Computed values

crystal	space group	functional	formation energy [eV/atom]
SrNi2In2	I4/mmm	r2SCAN	-0.22
Zn3CdSeS2Te	Cm, #8	HSE06	-0.74